DFT results

| formula | functional | remark | electron injection barrier [eV] | hole injection barrier [eV] |
|---|---|---|---|---|
| YPd3/3C-SiC(110) stack | r²SCAN with HSE06 band edges | this method failed its lab check | 0.57 | 1.65 |